Mg on Si's site next to Mg on Si's site in α-quartz SiO2 [P3221] (charge -1, spin 1/2, about C1 symmetry, nucleus: Mg with 4 O at 1.84 to 2.20 Å, part of the defect, 4.64 Å from the atom with the most spin) was studied in r2SCAN on HSE06 geometries, where its ²⁵Mg nuclear quadrupole coupling constant equals 13.3 MHz and its atomic spin population (Voronoi partitioning) equals 0.000 electrons.

Within r2SCAN + T-matrix, Ca on a lattice site in Si (charge +1, 1 unpaired electron, Ca relaxed off the site) (remark: not checked against measurements; leaves out scattering by the defect's spin or reorientation; rough, as its spin state depends on the k-points; rough, as an atom is too loosely held to be harmonic; its structure depends on the supercell's size) is found to have a minimum resonant phonon-scattering frequency, sharp or broad, from the phase shifts δ(ω) of 0.94 THz.

HCOO adsorbed on Mo(110) already carrying 3.6 PF3 adsorbates per square nanometre (1.12 nm² cell) was studied in optB88-vdW//rev-vdW-DF2 (remark: the same calculation in rev-vdW-DF2 missed its lab check on clean surfaces), where its energy of formation from H2O(g), CH4(g) and H2(g) equals -0.40 eV and its coverage-induced change in adsorption energy from the clean surface (positive if weaker) equals -0.14 eV.

The reaction O-H* + Ta(NMe2)5 → O-Ta(NMe2)4* + HNMe2 (first ligand exchange) on m-HfO2(001) surface hydroxylated with 7.6 bridge-bonded OH per nm² (1.06 nm² cell) was studied in r2SCAN+rVV10, where its ZPE correction to the adsorption energy of the unreacted adsorbed state equals 0.00 eV and its ΔZPE of reaction (separated reactants → separated products) equals -0.02 eV.